| Crystal | Space group | Case | Functional | Remark | Result |
|---|---|---|---|---|---|
| oxygen-doped wurtzite AlN (6.25% of the anion sites) with 2.08% compensating cation vacancies | - | (0001) film at 0% biaxial strain, Al47N45O3 cell, single domain | r²SCAN | not checked against measurements | piezoelectric modulus e33 1.43 C m⁻²; piezoelectric modulus e31 -0.62 C m⁻²; piezoelectric modulus e15 -0.31 C m⁻²; effective e31 of a clamped film -1.03 C m⁻² |
| Si in place of Hf paired with a vacancy of O at the 180° domain wall on (010) in polar orthorhombic (Pca21) Hf0.5Zr0.5O2 | - | with the tetragonal pattern kept and the polar layers in register, cations ordered in planes that alternate along c, charge 0, defect at (0, 0, 0) and (0.25, -0.25, 0.25) of the non-polar parent's cell, 3-fold O site, one defect per 53 Å² of wall | r2SCAN+rVV10 | not checked against measurements; the defect partly reverses its neighbours | defect energy offset between the two domains, magnitude 0.340 eV |
| monoclinic hafnium dioxide | #14 | O self-interstitial paired with the O self-interstitial, charge -1, spin 1/2, about C1 symmetry, nucleus: O with 3 Hf at 2.03 to 2.11 Å and 1 O at 2.27 Å, 2.27 Å from the atom with the most spin | PBEsol on HSE06 geometries | this charge is never the stable one | ¹⁷O A_iso -2.00 MHz; A_dip(¹⁷O) (A∥ = A_iso + 2A_dip) -6.59 MHz; ¹⁷O CQ 1.70 MHz; net spin within the atom's Voronoi cell 0.038 electrons |
| Ni3Bi2Se2 | C2/m | r2SCAN structure, axes c < b < a | LAK + Boltzmann transport with a constant mean free path | not checked against measurements | [ρ(B) − ρ(0)]/ρ(0) (orbital, B ⊥ J, mean of three axes, Bλ = 100 T nm) 1.4 %; [ρ(B) − ρ(0)]/ρ(0) (orbital, B ⊥ J, mean of three axes, Bλ = 1000 T nm) 41 %; longitudinal orbital magnetoresistance Δρ/ρ at Bℓ = 100 T nm, averaged over three axes 0.74 %; longitudinal orbital magnetoresistance Δρ/ρ at Bℓ = 1000 T nm, averaged over three axes 18 % |